DFT results

At the DFT (PBEsol) level, a neutral missing Pt atom in tetragonal PtIn$_{5}$ intermetallic (space group I4/mcm) (calculated in a cell of 24 atoms) shows a density of states within about 0.4 eV of the Fermi level of 0.349 states/eV per atom. At the DFT (PBEsol) level, triclinic La$_{8}$AgGa$_{2}$ intermetallic (space group P$\bar{1}$) shows a density of states within about 0.4 eV of the Fermi level of 1.146 states/eV per atom. According to v2-sregTM, monoclinic Ag$_{2}$AlTe$_{3}$ (silver aluminum telluride) (space group Cc) has a density of states within about 0.4 eV of the Fermi level of 0.505 states/eV per atom. According to HSE12s, Nb2In (space group I4/mmm) has a density of states within about 0.4 eV of the Fermi level of 0.615 states/eV per atom. According to DFT (r2SCAN), Sr2Pt4NiSi3 (space group P-4m2) has a density of states within about 0.4 eV of the Fermi level of 0.647 states/eV per atom. At the DFT (PBEsol) level, neutral O at an interstitial site in tetragonal VCo$_{3}$Si$_{5}$ (vanadium cobalt silicide) (space group I$\bar{4}$m2) (calculated in a cell of 36 atoms) shows a density of states within about 0.4 eV of the Fermi level of 0.325 states/eV per atom. According to DFT (r2SCAN), a neutral B-on-Si antisite in T2-Ta5B2Si (space group I4/mcm) (32-atom cell) has a density of states within about 0.4 eV of the Fermi level of 0.360 states/eV per atom. According to DFT (LDA), Cd substituting for Mg (site 1 of 4) in Mg9In2Al (space group P4/mmm) (1 in 36) has a density of states within about 0.4 eV of the Fermi level of 0.386 states/eV per atom. According to r2SCAN+rVV10, TaMoW2Se8 (space group Pmm2) has a density of states within about 0.4 eV of the Fermi level of 0.256 states/eV per atom. At the HSE12s level, LaGa3 (space group C2/m) shows a density of states within about 0.4 eV of the Fermi level of 0.210 states/eV per atom. At the DFT (r2SCAN) level, fcc Ir (space group Fm$\bar{3}$m) shows a density of states within about 0.4 eV of the Fermi level of 0.878 states/eV per atom. At the r2SCAN+rVV10 level, a neutral Mo-on-Se antisite (site 4 of 4) in orthorhombic TaNb$_{2}$MoSe$_{8}$ (tantalum niobium molybdenum selenide) (space group Pmm2) (calculated in a cell of 24 atoms) shows a density of states within about 0.4 eV of the Fermi level of 0.449 states/eV per atom. At the hybrid DFT (HSE06) level, a neutral Sb-on-Sn antisite in Pd3AuSn2Sb6 (space group R-3) (24-atom cell) shows a density of states within about 0.4 eV of the Fermi level of 0.342 states/eV per atom. At the vdW-DF2 level, a neutral missing La atom (14-fold site) in tetragonal La$_{5}$In$_{2}$As (lanthanum indium arsenide) (space group I4/mcm) (calculated in a cell of 32 atoms) shows a density of states within about 0.4 eV of the Fermi level of 0.989 states/eV per atom. At the DFT (r2SCAN) level, a Cu-on-Pd substitution (site 2 of 2) in tetragonal MgPd$_{3}$Au$_{12}$ intermetallic (space group P4/mmm) (1/6 substitution) shows a density of states within about 0.4 eV of the Fermi level of 0.300 states/eV per atom. At the hybrid DFT (HSE06) level, a Bi-on-Te substitution (4-fold site) in triclinic SnAsTe$_{3}$ (space group P$\bar{1}$) (1/18 substitution) (remark: doubtful: the cells may differ in a second way, such as a distortion that only some of them made, so their differences needn't come from the stated change) shows a density of states within about 0.4 eV of the Fermi level of 0.183 states/eV per atom. According to DFT (r2SCAN), a Cu-on-Ir substitution in tetragonal Mg$_{4}$IrZn intermetallic (space group I4/mcm) (1/8 substitution) has a density of states within about 0.4 eV of the Fermi level of 0.379 states/eV per atom. At the SCAN+rVV10 level, a Re-on-Al substitution (site 2 of 3) in hexagonal WAl$_{5}$ intermetallic (space group P6$_{3}$22) (2.5% Re doping) shows a density of states within about 0.4 eV of the Fermi level of 0.213 states/eV per atom. According to DFT (r2SCAN), neutral B at an interstitial site in rhombohedral Ti$_{2}$Ni$_{3}$Cu$_{3}$ intermetallic (space group R32) (calculated in a cell of 32 atoms) has a density of states within about 0.4 eV of the Fermi level of 0.428 states/eV per atom. According to DFT (LDA), an Y-on-Sc substitution in tetragonal ScGeSe (space group P4/nmm) (12.5% Y doping) (remark: doubtful) has a density of states within about 0.4 eV of the Fermi level of 0.399 states/eV per atom. At the rev-vdW-DF2+SOC level, Co substituting for Pd (site 1 of 4) in Pd20Te7 (space group R-3) (1 in 20) shows a density of states within about 0.4 eV of the Fermi level of 0.550 states/eV per atom, a net spin moment of the cell of 1.605 μB, a largest spin moment on one atom of 1.502 μB and a largest orbital moment on one atom, in size of 0.124 μB. According to LAK, a Nb-on-Hf substitution in hexagonal Hf$_{2}$S (hafnium sulfide) (space group P6$_{3}$/mmc) (1/16 substitution) has a density of states within about 0.4 eV of the Fermi level of 0.477 states/eV per atom. At the hybrid DFT (HSE06) level, PtAgBi6 (space group R-3) (remark: doubtful) shows a density of states within about 0.4 eV of the Fermi level of 0.391 states/eV per atom. At the hybrid DFT (HSE06) level, Cl substituting for O in LaNiO2 (space group P4/mmm) (1 in 16) shows a density of states within about 0.4 eV of the Fermi level of 0.072 states/eV per atom, a net spin moment of the cell of 0.000 μB and a largest spin moment on one atom of 1.091 μB.